{"formula": "Li₂SrGeS₄", "sg": "I4̄2m", "case": "-1.6% isotropic strain within the (001) plane", "xc": "PET-MAD-S 1.6 (machine-learned potential)", "energy relative to the unstrained cell [meV/atom]": 2.781, "mean in-plane stress, positive in tension [GPa]": -1.331}
{"formula": "Sc₂InN₃", "sg": "Immm", "case": "-3.6% [100] uniaxial strain, lateral dimensions fixed", "xc": "SevenNet-l3i5 (machine-learned potential)", "energy relative to the unstrained cell [meV/atom]": 18.07, "uniaxial stress, positive in tension [GPa]": -13.83}
{"formula": "bcc Fe", "sg": "Im-3m", "case": "+3% biaxial strain in the (001) plane, other dimensions held", "xc": "MEAM (force field)", "energy relative to the unstrained cell [meV/atom]": 23.08, "mean in-plane stress, positive in tension [GPa]": 9.764}
{"formula": "In₂GaAsSb₂", "sg": "Pmn2₁", "case": "+1.2% axial strain in the [100] direction", "xc": "r2SCAN", "energy relative to the unstrained cell [meV/atom]": 0.955, "uniaxial stress, positive in tension [GPa]": 0.819}
{"formula": "ilmenite-type MnSnO₃", "case": "+0.75% axial strain in the [11̄00] direction", "xc": "PET-OMat-S (machine-learned potential)", "energy relative to the unstrained cell [meV/atom]": 0.353, "uniaxial stress, positive in tension [GPa]": 1.259}
{"formula": "ordered Cd₀.₅Zn₀.₅O", "sg": "Cm", "case": "-1% isotropic strain within the (001) plane", "xc": "PBEsol", "energy relative to the unstrained cell [meV/atom]": 0.942, "mean in-plane stress, positive in tension [GPa]": -1.081}
{"formula": "MgCd₃Zn₂O₆", "sg": "Cm", "case": "-0.8% isotropic strain within the (001) plane", "xc": "SevenNet-l3i5 (machine-learned potential)", "energy relative to the unstrained cell [meV/atom]": 0.821, "mean in-plane stress, positive in tension [GPa]": -1.146}
{"formula": "AlNbN₂Br₂", "sg": "Pm", "case": "+0.5% isotropic strain within the (100) plane", "xc": "PBE+D3(BJ)", "energy relative to the unstrained cell [meV/atom]": 0.682, "mean in-plane stress, positive in tension [GPa]": 1.419}
{"formula": "HfSnS4", "sg": "P-3m1", "case": "+2.4% biaxial strain in the (0001) plane", "xc": "LDA", "energy relative to the unstrained cell [meV/atom]": 11.89, "mean in-plane stress, positive in tension [GPa]": 3.744}
{"formula": "η-AuSn₄", "sg": "Ccce", "case": "-3.6% biaxial strain in (100), no Poisson relaxation", "xc": "PET-MAD-S 1.6 (machine-learned potential)", "energy relative to the unstrained cell [meV/atom]": 28.04, "mean in-plane stress, positive in tension [GPa]": -5.319}
{"formula": "half-Heusler TiPtGe", "case": "+0.5% isotropic strain within the (111) plane", "xc": "HSE06", "remark": "doubtful: it includes the strain energy of another functional's geometry", "energy relative to the unstrained cell [meV/atom]": 0.316}
{"formula": "CdAl₂GeO₆", "sg": "R3", "case": "sheared by +1.5% between the [11̄00] and [112̄0] axes", "xc": "PBE", "energy relative to the unstrained cell [meV/atom]": 0.690, "shear stress [GPa]": 1.473}
{"formula": "MnFePd₆", "sg": "Fm3̄m", "case": "-1.5% isotropic strain within the (001) plane", "xc": "CHGNet 0.3.0 (machine-learned potential)", "energy relative to the unstrained cell [meV/atom]": 1.655, "mean in-plane stress, positive in tension [GPa]": -1.127}
{"formula": "KInOSe", "sg": "Pmm2", "case": "-2.4% axial strain in the [100] direction", "xc": "MACE-MPA-0 (machine-learned potential)", "energy relative to the unstrained cell [meV/atom]": 2.839, "uniaxial stress, positive in tension [GPa]": -1.429}
{"formula": "half-Heusler LuNiSb", "sg": "F-43m", "case": "+2.4% biaxial strain in the (111) plane", "xc": "PBEsol", "energy relative to the unstrained cell [meV/atom]": 13.76, "mean in-plane stress, positive in tension [GPa]": 4.553}
{"formula": "Sn₂GeTe₃", "sg": "P3̄m1", "case": "+1% isotropic strain within the (0001) plane", "xc": "MS2", "remark": "doubtful", "energy relative to the unstrained cell [meV/atom]": 1.111}
{"formula": "o-HfO₂", "sg": "Pca2₁", "case": "+0.75% isotropic strain within the (001) plane", "xc": "PBEsol", "energy relative to the unstrained cell [meV/atom]": 1.738, "mean in-plane stress, positive in tension [GPa]": 3.550}
{"formula": "ordered PbSe₀.₂₅Te₀.₇₅", "sg": "R3̄m", "case": "-1.2% isotropic strain within the (0001) plane", "xc": "GFN1-xTB (tight binding)", "energy relative to the unstrained cell [meV/atom]": 2.090, "mean in-plane stress, positive in tension [GPa]": -0.964}
{"formula": "MgZn₃Cd₂O₆", "sg": "Cm", "case": "+2% biaxial strain in (100), no Poisson relaxation", "xc": "SevenNet-l3i5 (machine-learned potential)", "energy relative to the unstrained cell [meV/atom]": 8.120, "mean in-plane stress, positive in tension [GPa]": 4.537}
{"formula": "CuGaAsBr", "sg": "I2₁2₁2₁", "case": "-2.25% axial strain in the [100] direction", "xc": "PET-OMAD-S+D3(BJ) (machine-learned potential)", "energy relative to the unstrained cell [meV/atom]": 1.282, "uniaxial stress, positive in tension [GPa]": -0.811}
{"formula": "Ga₆P₅As", "sg": "P3m1", "case": "sheared by +4.5% between the [0001] and [11̄00] axes", "xc": "r2SCAN", "energy relative to the unstrained cell [meV/atom]": 5.885, "shear stress [GPa]": 2.025}
{"formula": "Mg₂Al₅", "sg": "I4/mmm", "case": "-2.4% axial strain in the [110] direction", "xc": "MEAM (force field)", "energy relative to the unstrained cell [meV/atom]": 1.770, "uniaxial stress, positive in tension [GPa]": -1.280}
{"formula": "CdHgSTe", "sg": "Pmm2", "case": "-1% biaxial strain in the (001) plane", "xc": "Stillinger-Weber (force field)", "energy relative to the unstrained cell [meV/atom]": 1.063, "mean in-plane stress, positive in tension [GPa]": -0.584}
{"formula": "Mg₅ZnO₆", "sg": "P31m", "case": "+2% isotropic strain within the (101̄0) plane", "xc": "rigid-ion Morse (force field)", "energy relative to the unstrained cell [meV/atom]": 3.864, "mean in-plane stress, positive in tension [GPa]": 2.731}
{"formula": "α-cristobalite GeO₂", "sg": "P4₁2₁2", "case": "+2% isotropic strain within the (001) plane", "xc": "PBE", "energy relative to the unstrained cell [meV/atom]": 1.312, "mean in-plane stress, positive in tension [GPa]": 0.847}
{"formula": "orthorhombic LaTaO₄", "case": "+3.6% biaxial strain in (001), no Poisson relaxation", "xc": "PET-OMAD-S+D3(BJ) (machine-learned potential)", "remark": "doubtful", "energy relative to the unstrained cell [meV/atom]": 25.82, "mean in-plane stress, positive in tension [GPa]": 5.172}
{"formula": "ordered NbAs₀.₁₂₅P₀.₈₇₅", "sg": "C2", "case": "sheared by +4.5% between the [100] and [010] axes", "xc": "PBE", "energy relative to the unstrained cell [meV/atom]": 10.38, "shear stress [GPa]": 4.681}
{"formula": "Pb₃ZrTi₂O₉", "sg": "Pmm2", "case": "+1.5% axial strain in the [100] direction", "xc": "LDA", "energy relative to the unstrained cell [meV/atom]": 1.527, "uniaxial stress, positive in tension [GPa]": 2.567}
{"formula": "zinc-blende GeC", "sg": "F-43m", "case": "+3.6% uniaxial strain along [111], other dimensions held", "xc": "LDA", "remark": "doubtful: it includes the strain energy of another functional's geometry", "energy relative to the unstrained cell [meV/atom]": 42.16}
{"formula": "ordered Ga₀.₇₅Al₀.₂₅P₀.₇₅As₀.₂₅", "sg": "Cm", "case": "+3% isotropic strain within the (001) plane", "xc": "GFN1-xTB (tight binding)", "energy relative to the unstrained cell [meV/atom]": 13.96, "mean in-plane stress, positive in tension [GPa]": 3.226}
{"formula": "hcp Cu", "sg": "P6₃/mmc", "case": "+3% biaxial strain in (112̄0), no Poisson relaxation", "xc": "MEAM (force field)", "energy relative to the unstrained cell [meV/atom]": 19.45, "mean in-plane stress, positive in tension [GPa]": 8.157}
{"formula": "LaY₃N₄", "sg": "Cmmm", "case": "-1% isotropic strain within the (001) plane", "xc": "PBEsol", "energy relative to the unstrained cell [meV/atom]": 3.355, "mean in-plane stress, positive in tension [GPa]": -3.501}